Simulation summary

With DFT (PBEsol), we obtain for the (101̄0) face of ditantalum carbide (Ta₂C) (P6₃mc, no. 186) a surface energy γ of 3.06 J/m^2.
Calculations on the (100) face of Sc₂CO (I4₁/amd, no. 141) with r2SCAN meta-GGA yield a surface energy γ of 1.31 J/m^2.
With r2SCAN meta-GGA, we obtain for the (110) surface of OsSi2P4 (P1) (remark: may be polar) a surface energy γ of 1.53 J/m^2.
With r2SCAN meta-GGA, we obtain for the (210) face of NiIrP₆ (Pn3̄, no. 201) a surface energy γ of 1.28 J/m^2.
Calculations on the (100) face of ordered HfOs₂Sn₀.₅Si₀.₅ (P4/mmm, no. 123) with r2SCAN meta-GGA (remark: may be polar) yield a surface energy γ of 2.29 J/m^2.
Calculations on the (103) surface of Li2Pd2Be (Pm) with r2SCAN meta-GGA yield a surface energy γ of 1.11 J/m^2.
Calculations on the (103) face of ScFe₂Si₂ (I4/mmm, no. 139) with r2SCAN meta-GGA yield a surface energy γ of 1.71 J/m^2.
Calculations on the (010) face of V₄₈Ga₁₅BC₁₆ (Pmm2, no. 25) with r2SCAN meta-GGA yield a surface energy γ of 2.54 J/m^2.
With r2SCAN meta-GGA, we obtain for the (100) face of ordered ScHf₀.₇₅Zr₀.₂₅Fe₄ (Cmm2, no. 35) a surface energy γ of 2.34 J/m^2.
Calculations on the (013) face of kukharenkoite-(La) (Ba₂La(CO₃)₃F) with r2SCAN meta-GGA yield a surface energy γ of 0.44 J/m^2.
Calculations on the (110) face of trinickel boride (Ni₃B) (Pnma, no. 62) (non-spin-polarized) with r2SCAN meta-GGA yield a surface energy γ of 2.57 J/m^2.
Calculations on the (011) face of Ir₂GeSb (P2₁/m, no. 11) with r2SCAN meta-GGA yield a surface energy γ of 1.23 J/m^2.
With r2SCAN+rVV10, we obtain for the (531) surface of Tb5Ag2Sb (Fmmm) a surface energy γ of 1.16 J/m^2.
With r2SCAN meta-GGA, we obtain for the (010) face of Ba₂Al₈S₁₃ (Pm, no. 6) a surface energy γ of 0.70 J/m^2.
With r2SCAN meta-GGA, we obtain for the (301) face of Th₂PaP₄ (I4̄2d, no. 122) a surface energy γ of 1.32 J/m^2.
Calculations on the (011̄2) face of Fe₃CoAlSi₃ (R3, no. 146) with r2SCAN meta-GGA yield a surface energy γ of 2.19 J/m^2.
With r2SCAN meta-GGA, we obtain for the (010) face of Sc₃C₂ (Fddd, no. 70) a surface energy γ of 1.24 J/m^2.
With r2SCAN meta-GGA, we obtain for the (100) face of ordered Mg₈.₅Zn₂.₅GaSe₁₂ (Pm, no. 6) a surface energy γ of 0.56 J/m^2.
With r2SCAN meta-GGA, we obtain for the (101̄1) face of β-niobium subnitride (P3̄1m, no. 162) a surface energy γ of 2.82 J/m^2.
Calculations on the (10-10) surface of Ti2BP (P63/mmc) with r2SCAN meta-GGA yield a surface energy γ of 1.85 J/m^2.
Calculations on the (010) surface of TaPd2 (Cmcm) with r2SCAN meta-GGA yield a surface energy γ of 1.90 J/m^2.
With r2SCAN meta-GGA, we obtain for the (101̄1) face of Hf₃N₂ (R3m, no. 160) a surface energy γ of 2.06 J/m^2.
Calculations on the (010) face of magnesium silicon arsenide (MgSiAs₂) (Pna2₁, no. 33) with r2SCAN meta-GGA yield a surface energy γ of 0.62 J/m^2.
With r2SCAN+rVV10, we obtain for the (211) face of LiZn₃InS₅ (C2, no. 5) a surface energy γ of 0.69 J/m^2.
Calculations on the (010) face of Pt₃Sn₄Se₄ (P1, no. 1) with r2SCAN+rVV10 yield a surface energy γ of 0.23 J/m^2.
Calculations on the (112̄0) face of Cs₆SnO (R3m, no. 160) with r2SCAN+rVV10 (remark: perhaps lowered by a distortion) yield a surface energy γ of 0.18 J/m^2.
Calculations on the (10-14) surface of InSbSe (P3m1) with r2SCAN+rVV10 yield a surface energy γ of 0.55 J/m^2.
Calculations on the (011) face of ZnAl₂Te₂Se₂ (C2, no. 5) with r2SCAN+rVV10 yield a surface energy γ of 0.63 J/m^2.
With r2SCAN meta-GGA, we obtain for the (101̄) face of Zn₈Be₈Ge₁₆PN₃₁ (P1, no. 1) a surface energy γ of 1.94 J/m^2.
With r2SCAN meta-GGA, we obtain for the (0001) face of Fe₆CoGe (R3̄m, no. 166) a surface energy γ of 2.00 J/m^2.
With r2SCAN meta-GGA, we obtain for the (310) face of HfMo₇ (Im3̄m, no. 229) a surface energy γ of 3.14 J/m^2.
With r2SCAN meta-GGA, we obtain for the (001) face of KLiTh₂O₅ (I4/mcm, no. 140) a surface energy γ of 0.78 J/m^2.